First-principles data

Ti2Ag [I4/mmm], Y substituting for Ag, 1 in 9 | r2SCAN meta-GGA | ΔE_sub 1.40 eV
Si2GeSn [I212121, #24], Sn(Si)⁰ defect (next to 2 Ge and 2 Si), 32 atoms/cell | DFT (PBEsol) | mean outward displacement of first-shell atoms from the defect site 0.169 angstrom | maximum host-atom displacement 0.175 angstrom
zirconium monosulfide [P4/nmm, #129] | DFT-LDA (remark: doubtful: it includes the strain energy of another functional's geometry) | ΔH_f -1.81 eV atom⁻¹
HfPdAs [P-62m, #189], (10-10) facet, 17.2 Å thick film | rev-vdW-DF2 | WF 3.97 eV
antimony trisulfide [P-1, #2], 2D sheet, 1 layer thick | SCAN | electron affinity 3.21 eV
Co2CuAl3 [P4/mmm], (101) surface, 13.4 Å film | DFT (PBEsol) | WF 4.25 eV
InGa3P2As2 [P-4m2, #115], Ge(P) defect, site fraction 1/8 | HSE06 hybrid DFT | computed widest DOS gap near the Fermi level E_F 1.157 eV | computed gap between the highest occupied and lowest unoccupied levels 0.000 eV
Mg2Sc2Zr [Fmmm, #69] | mBEEF | density of electronic states g(E) within roughly 0.4 eV on either side of the Fermi level 0.828 states/eV per atom
V4Co5Sb5 [I-4], neutral Sb-on-V antisite, 28-atom cell | HSE06 hybrid DFT | computed widest DOS gap near the Fermi level E_F 1.219 eV | computed gap between the highest occupied and lowest unoccupied levels 1.219 eV
TiGa2 [I41/amd, #141] | PBEsol+DMFT | highest long-lived on-site d-electron moment in the paramagnetic (PM) phase 0.086 μ_B | largest instantaneous d-shell moment m_inst 1.637 μ_B | m*/m_band 1.143
V5Se4 [I4/m, #87], (1 0 1) facet, 6.2 Å thick film | DFT (PBEsol) | surface formation energy 1.46 J m-2
CdZnTe2 [P-4m2, #115] | SG4 | computed widest DOS gap near the Fermi level E_F 0.919 eV | computed gap between the highest occupied and lowest unoccupied levels 0.919 eV
chalcopyrite cadmium germanium arsenide, Ca(Cd) defect, site fraction 1/10 | r2SCAN meta-GGA | a 6.036 angstrom | cell length c 11.22 angstrom | average bond length at the dopant site (4 nearest neighbors) 2.807 angstrom | change in average atomic volume 1.192 %
V3Mo2Ru [Cmmm], (010) surface, 19.2 Å film | SG4 | density of electronic states g(E) within roughly 0.2 eV on either side of the Fermi level 0.725 states/eV per atom
ScPt2In [P4/mmm, #123], (1 1 0) facet, 7.3 Å thick film | r2SCAN+SOC | density of electronic states g(E) within roughly 0.2 eV on either side of the Fermi level 0.355 states/eV per atom
YbPt2B [P6222, #180], (11-20) facet, 6.2 Å thick film | DFT (PBEsol) | WF 3.98 eV
Ba3ScSn2O9 [P-3m1] | r2SCAN+D3(BJ)-ATM | density of electronic states g(E) within roughly 0.4 eV on either side of the Fermi level 0.615 states/eV per atom
Cu5P2 [Ibam, #72] | PET-OMAD-S (machine-learned potential) | ΔH_f -0.05 eV atom⁻¹
BaAg2Bi2 [P-1, #2], Pb(Ag) defect (6-fold site), site fraction 1/12 | r2SCAN+rVV10+SOC (remark: doubtful: it includes the strain energy of another functional's geometry) | ΔE_sub 0.52 eV
MgGd3O [R-3m, #166], Cd(Mg) defect, site fraction 1/6 | r2SCAN meta-GGA | ΔE_sub -0.63 eV
Rb2LiLuCl6 [Fm-3m, #225], V(Lu)⁰ defect, 40 atoms/cell | PBEsol+D3 | M_tot per cell 1 μ_B | largest single-site spin moment (m_max) 0.234 μ_B
magnesium boron nitride [P4/mmm, #123], Pb(B) defect, site fraction 1/8 | PBE0-1/3 | computed widest DOS gap near the Fermi level E_F 1.839 eV | computed gap between the highest occupied and lowest unoccupied levels 0.000 eV | M_tot per cell 1 μ_B | largest single-site spin moment (m_max) 0.269 μ_B
Cs4NiO4 [C2/m, #12] | optPBE-vdW | magnetic moment 0.22 μ_B/atom
MgAg2GeS4 [I-4, #82], (1 0 0) facet, 8.5 Å thick film | r2SCAN meta-GGA | IP 6.23 eV
SnGe2As4 [P-42m, #111], In(Ge) defect, site fraction 1/8 | DFT (PBEsol) | computed gap between the highest occupied and lowest unoccupied levels 0.000 eV
Y4FeGa12 [Im-3m, #229] | r2SCAN+rVV10 (remark: doubtful) | density of electronic states g(E) within roughly 0.4 eV on either side of the Fermi level 0.297 states/eV per atom | spin polarisation in the vicinity of the Fermi level -28.54 %
Ta2W2S3Se5 [P3m1, #156], S(W)⁰ defect (site 2 of 2), 36 atoms per supercell, pure elements as reference | HSE06 hybrid DFT (remark: doubtful: it includes the strain energy of another functional's geometry) | defect formation enthalpy ΔH_f 5.30 eV
orthorhombic zinc tin nitride [Pna21, #33], (1 0 0) facet, 8.8 Å thick film | LAK | IP 5.17 eV
C40 vanadium disilicide [P6422, #181] | r2SCAN+rVV10 | density of electronic states g(E) within roughly 0.4 eV on either side of the Fermi level 0.442 states/eV per atom
Ca2Ni3GaSi4 [P-4m2], Sc substituting for Ca, 1 in 8 | r2SCAN+SOC (remark: doubtful: it includes the strain energy of another functional's geometry) | ΔE_sub -0.65 eV
Ta3WS6Te2 [P1, #1], P(S) defect (next to 2 Ta and 1 W), site fraction 1/24 | r2SCAN+D3(BJ) (remark: doubtful: it includes the strain energy of another functional's geometry) | ΔE_sub 2.17 eV
LiZnCl3 [C2/m, #12], 2D sheet, 1 layer thick | r2SCAN+D4 | ΔH_f -1.65 eV atom⁻¹